Task: estimate the result of a mean-field microkinetic model on rev-vdW-DF2 (worse than guessing on published processes) for thermal ALD of Mo on Mo(110) from MoCp2Cl2, then O2, then NH3 (doses: 10 Pa for 2 s then 100 Pa for 10 s then 100 Pa for 10 s, with 5 s purges) (remark: this model missed its lab check; the precursor already loosens a ligand as it lands; the model has no sink for the precursor's carbon, so any that stays limits growth; saturation is unsure, as dense layers rebuild the surface; no growth of Mo, with solid C favoured; that may be false, as this functional puts deposition too far uphill).
Answer: net per-cycle Mo growth at 100 °C 0.00 atoms/nm² and net per-cycle Mo growth at 200 °C 0.00 atoms/nm²

Q: What does a mean-field microkinetic model on RPBE//rev-vdW-DF2 (worse than guessing on published processes) give for the MoO2Br2/SiH3Cl thermal ALD process for MoSi2 on Si-terminated hexagonal MoSi2(10-11) (doses: 10 Pa for 2 s then 100 Pa for 10 s, with 5 s purges) (remark: this model missed its lab check; some by-products' volatility is assumed; saturation is unsure, as dense layers rebuild the surface; no growth of MoSi2, with solid SiO2 favoured; that may be false, as this functional puts deposition too far uphill)?
A: The net per-cycle Mo growth at 100 °C is 0.00 atoms/nm², the net per-cycle Si growth at 100 °C is 0.00 atoms/nm², the net per-cycle Mo growth at 200 °C is 0.00 atoms/nm², the net per-cycle Si growth at 200 °C is 0.016 atoms/nm², the net per-cycle Mo growth at 300 °C is 0.00 atoms/nm² and the net per-cycle Si growth at 300 °C is 0.0076 atoms/nm².